bare Ir(111) slab, surface Ir atom (bonded to 9 Ir, and to O of the adsorbate; 0.1 Å above the adsorbate-free surface's top heavy atom) beside reacted MoOCl4 (split into Cl3MoO (on Ir) and Cl (on Ir)), at a coverage of 0.98/nm² | PBEsol ΔSCF on r2SCAN+rVV10 geometries (remark: its lab check passed, but had no case like this; other products may be lower) | Ir 4f7/2 XPS peak position on a Fermi-referenced binding-energy scale calibrated with one measured line 60.75 eV | XPS chemical shift of Ir 4f7/2 from the substrate component -0.06 eV